Simulation summary

Formula  Symmetry  Case  Method  HSE06 electron affinity of the most stable surface [eV]
NiV2O6 (nickel vanadium oxide)  C2/m  (0 0 1) slab  HSE06, with the vacuum from r2SCAN+rVV10  4.18
(0 0 1)-oriented NbVO2(AsO4)2 surface  P4/n  -  HSE06, with the vacuum from r2SCAN+rVV10  6.28
(0 0 1)-oriented LiUO2(AsO4)·4H2O surface  P4/n  -  HSE06, with the vacuum from r2SCAN+rVV10  3.90
(0 0 1)-oriented Tl3LuInAlCl18 surface  P2_12_12  -  HSE06, with the vacuum from r2SCAN+rVV10  6.76
BiSb3O4(AsO4)4  P1  (100) surface  HSE06, with the vacuum from r2SCAN+rVV10  6.19
Ni2V4MoO15  P-1  (001) surface  HSE06, with the vacuum from r2SCAN+rVV10  5.72